* bismuth monotelluride (F-43m): rSCAN (remark: doubtful) N(E) within ~0.2 eV of E<sub>F</sub> 0.835 states/eV per atom, Fermi-surface average of v<sub>F</sub> 6.246 10⁵ m/s